La3AgO5 (No. 61) / r2SCAN meta-GGA / density 5.90 g/cm³ / cohesive energy (E_coh) 6.29 eV/atom